BiI4Sb3Te4 (P3m1); MS1 (remark: doubtful: it includes the strain energy of another functional's geometry); ΔH_mix relative to BiTeI (P3m1) and SbTeI (P3m1): 0.414 meV atom⁻¹